DFT results

| Formula | Symmetry | Case | Theory | Remark | Result |
|---|---|---|---|---|---|
| calcium iridate | No. 63 | under 16 GPa | GGA-PBE | doubtful | average DOS within approximately ±0.2 eV of the Fermi level 0.595 states/eV per atom; highest spin magnetic moment among all atomic sites 0.236 Bohr magnetons |
| SnGeTe2 | - | sheet | r²SCAN | - | theoretical E<sub>g</sub> 0.98 eV |